monoclinic hafnium dioxide [P2₁/c, monoclinic], substitutional Mn on the Hf site, -2 charge state with 5 unpaired e⁻ by DFT (r2SCAN) => 4th shortest Mn–O interatomic distance 2.23 Å, k_stretch(Mn–O) for the 4th nearest O 1.0 eV/Å², 5th shortest Mn–O interatomic distance 2.31 Å, k_stretch(Mn–O) for the 5th nearest O -0.2 eV/Å², 6th shortest Mn–O interatomic distance 2.33 Å, k_stretch(Mn–O) for the 6th nearest O -0.1 eV/Å²